First-principles data

Within HSE, Pb5HgS6 (C2/m) is found to have a shortest distance from Pb to its first shell of neighbours of 2.838 Å and a longest distance from Pb to its first shell of neighbours of 3.160 Å. Within HSE, Pb5HgSe6 (C2/m) is found to have a shortest distance from Pb to its first shell of neighbours of 2.982 Å and a longest distance from Pb to its first shell of neighbours of 3.217 Å.